PdPtBi (C2/m) / DFT (r2SCAN) / closest Pd–Pd contact distance 2.77 Å / Pt–Bi nearest-neighbor distance 2.80 Å
Mg4GeSi (R-3m) / DFT (r2SCAN) / hydrostatic pressure coefficient of the energy gap -16.4 meV/GPa / computed dE_g/d ln V 0.93 eV / computed hydrostatic deformation potential of the lowest direct gap (dE/d ln V) 0.60 eV / B 57.0 GPa
Zr4NiRu (I422) / DFT (r2SCAN) / Im ε_inter at ħω = 0.5 eV 88 / Im ε_inter at ħω = 0.75 eV 66 / Im ε_inter at ħω = 1 eV 51 / Im ε_inter at ħω = 1.25 eV 40 / Im ε_inter at ħω = 1.5 eV 30 / Im ε_inter at ħω = 2 eV 25
Ba4OSe3 (Pmm2) / r2SCAN+rVV10 / DOS effective mass m_d* of the conduction band 0.54 mₑ / effective conduction band density of states (300 K) 9.9e+18 cm⁻³ / energy difference between the first and second conduction bands 0.89 eV / effective hole mass 1.2 mₑ / hole DOS effective mass 1.6 mₑ / valence-band effective DOS at 300 K 5e+19 cm⁻³